DFT results

α-cristobalite SiO2(101) with a surface NH2 density of 4.9 nm⁻², etch step (*O)3SiF + HF(g) → (*O)2SiF2 + *OH (HF breaking the Si-O back bond), 1.63 nm² cell / RPBE//r2SCAN+rVV10 (remark: not checked against measurements; the surface is metastable, as it has a lower form) / binding energy of the reactant to the surface (negative if bound): -0.43 eV / product energy relative to the separated reactants: 0.51 eV / energy of reaction from isolated reactants to product at the most favorable site sampled: -0.11 eV
Si(100)-(2×1), with one H on each dimer atom, reaction Si-H* + Y(MeCp)3 → Si-Y(MeCp)2* + MeCpH (ligand exchange on a hydrogen-ended surface), 1.18 nm² cell / RPBE//r2SCAN+rVV10 (remark: not checked against measurements) / initial-state adsorption energy ΔE_ads (negative if energetically favourable): 0.66 eV / overall reaction energy ΔE (isolated reactants → isolated products): 1.10 eV / ΔE_rxn (separated reactants → separated products, best site found): 1.13 eV / energy of the adsorbed products relative to the separated reactants, prior to desorption: 1.95 eV / desorption energy of the gas-phase product: -0.85 eV